* ScGeSi (Cmcm, no. 63), (0 2 1) surface plane: r2SCAN meta-GGA work function 4.74 eV
* Pb$_{2}$PdNa$_{6}$ (R$\bar{3}$m, no. 166), (01$\bar{1}$2) surface plane: r2SCAN meta-GGA work function 2.65 eV
* MgHfCo4 (F-43m), (100) surface: r2SCAN meta-GGA work function 3.99 eV
* Sn$_{3}$Zr$_{5}$Si (P6$_{3}$/mcm, no. 193), (21$\bar{3}$0) surface plane: r2SCAN meta-GGA work function 4.14 eV